| formula | case | method | remark | ⁶⁷Zn isotropic hyperfine interaction A_iso [MHz] | axial component (A∥ − A_iso)/2 of the ⁶⁷Zn hyperfine tensor [MHz] |
|---|---|---|---|---|---|
| ZnO | V_Zn, charge +1, spin 3/2, about C3v symmetry, nucleus: Zn with 4 O at 1.96 to 1.98 Å, 4.84 Å from the atom with the most spin, mean of 6 alike | DD-PBE0 on HSE06 geometries | the isotropic part lacks core polarization | -0.56 | 0.10 |